crystal	space group	observed	functional	calculated band gap [eV]
PdS (palladium sulfide)	P4<sub>2</sub>/mmc, #131	PdS (P42/m): band gap 1.6 eV (approximate, n-type)	DFT-r2SCAN	0.0